We ran DFT-r2SCAN on a (010)-oriented orthorhombic Cu6AlSi surface in Pmm2 and found that its surface energy γ is 1.19 J/m2.

We ran DFT-HSE06 on cubic Cs5AgSi3Te9 in P213 and found that its calculated minimum direct band gap is 2.19 eV.

We ran DFT-r2SCAN on monoclinic Ca2Pd2Sn in C2/c and found that its density is 5.99 g/cm3, its energy above the lowest-energy combination of other phases is -8 meV atom⁻¹, its cohesion energy is 3.94 eV atom⁻¹ and its DOS(EF) is 0.63 per eV per atom.

When a (101)-oriented orthorhombic MgGa2SiAs4 surface in P2221 is calculated with r2SCAN+rVV10, the surface energy γ is 0.81 J/m2.

We ran Boltzmann equation in PET-MAD, on a structure that the potential relaxed and DFT didn't on tetragonal Ag2CdGeS4 in I-42m (temperature: 300) and found that its fractional contribution of the wave-like channel to κph at T = 300 K from the BTE using a machine-learning potential (MLP) is 24.65 %, its fractional four-phonon scattering rate Γ4/Γ_tot of heat-carrying phonons at 300 K from the Boltzmann transport equation (BTE) using an ML interatomic potential is 35.3 %, its phonon mean-free-path at a normalised accumulated thermal conductivity of 0.5 at 300 K (Peierls–Boltzmann equation, ML interatomic potential) is 5.2 nm, its MLIP lattice thermal conductivity in the a direction at 300 K from the phonon BTE is 0.64 W/(m·K), its BTE-calculated LTC along the b axis at 300 K using a machine-learning force field (MLFF) is 0.64 W/(m·K) and its c-axis lattice thermal conductivity at 300 K from the Boltzmann transport equation with a machine-learned potential is 0.47 W/(m·K).

We ran PBEsol, with HSE06's band energies on NbCoSn in F-43m (carriers: holes) and found that its μp along the axis of maximum hole mobility, from full matrix elements is 72 cm² V⁻¹ s⁻¹, its p-type weighted mobility μp(md*/m0)^(3/2) is 360 cm² V⁻¹ s⁻¹, its momentum relaxation time τm for holes is 38 fs, its magnitude of the Seebeck coefficient at a hole concentration of 10¹⁸ cm⁻³ in that model is 600 uV/K, its percentage of hole resistivity due to acoustic phonon scattering (rounded to the nearest 5%) is 25 % and its m*_DOS,h (HSE06 bands) is 2.91 mₑ.

We ran DFT-r2SCAN on a (110)-oriented γ′-Fe4N surface and found that its surface energy γ is 2.13 J/m2.

We ran DFT-r2SCAN on monoclinic LiLa2O2(AsO4) in C2 and found that its shear modulus of elasticity is 41 GPa and its elastic modulus is 109 GPa.

When Zr3BeB5 in P-62m is calculated with DFT-r2SCAN, the r2SCAN resistivity of a square wire of width 8 nm at 300 K is 24.3 uOhm cm.

When YSc2O4 in Cmcm is calculated with DFT-r2SCAN, the net magnetization is 0.00 Bohr magnetons per atom.

When trigonal CaBiSbO6 in P312 is calculated with DFT-HSE06, the calculated bandgap is 3.23 eV.

When hexagonal Ba3GaN3 in P63/m (temperature: 300, mass of: Ba, mass: 226.0) is calculated with Boltzmann equation in r2SCAN, with Ba's mass set to 226, the average lattice thermal conductivity at 300 K (BTE, r2SCAN) with the atomic mass of one element changed is 2.20 W/(m·K), the lattice thermal conductivity along the most conductive direction at 300 K (BTE, r2SCAN, atomic mass of one element changed) is 3.10 W/(m·K), the minimum over directions of the lattice thermal conductivity κl at 300 K from r2SCAN Boltzmann transport with mass substitution on one element is 1.75 W/(m·K), the r2SCAN-BTE phonon thermal conductivity anisotropy factor (highest/lowest direction) at 300 K after changing the atomic mass of one element is 1.77, the r2SCAN BTE isotope-pure κph at T = 300 K, averaged over directions, with one element assigned a different mass is 2.21 W/(m·K) and the r²SCAN BTE mode-averaged phonon linewidth normalized by frequency at 300 K with mass substitution on one element is 2.79 %.